First-principles data

When Rh_{Zr} in monoclinic ZrO2 in #14 is calculated with DFT (r2SCAN) (remark: this charge state isn't settled), the Bader charge of the Rh atom (defect charge +4) is 1.98 e.

We ran DFT (r2SCAN) on Rh_{Ga} in gallium aluminum phosphide GaAl3P4 in #215 (alloy with an ordered atomic arrangement) and found that its Bader charge of the Rh atom (defect charge +2) is 0.03 e, its Bader charge of the Rh atom (defect charge +1) is 0.05 e and its Bader charge of the Rh atom (defect charge -1) is 0.07 e.